With r²SCAN, we obtain for the (100) facet of tetragonal MgLaSn in I4/mmm (slab thickness = 4.5 Å) a mean distance to the nearest neighbour of 3.026 Å, a distance between the film's outermost nuclei of 2.664 Å and a shortest distance between two atoms of 2.931 Å.